First-principles data

Task: estimate the HISS result for Na on the Cs site (10-fold site) in tetragonal Cs₃MnI₅ (I4/mcm) (1 in 12).
Answer: theoretical max. energy gap near EF 4.578 eV, theoretical HOMO-LUMO energy gap ΔEHL 4.578 eV, total spin moment ms of the cell 20 μB and maximum site-projected spin moment 4.664 μB

Q: What does HISS give for a (010) slab of monoclinic SrCa₅Se₆ (C2/m) (12.6 Å film)?
A: The electron affinity (EA) is 2.12 eV.

Task: estimate the DFT (r2SCAN) result for the (001) surface of ZrIr4Sn6 (I-42m) (4.8 Å film).
Answer: mean nearest-neighbor separation 2.665 Å, extent of the slab's atomic coordinates along the surface normal 4.117 Å and shortest nearest-neighbor distance 2.588 Å

Q: What does DFT (PBEsol) give for Nb substituting for Si in CuSiO3 (Pmma) (25% Nb) (remark: not the ground state)?
A: The total spin moment ms of the cell is 3 μB and the maximum site-projected spin moment is 0.537 μB.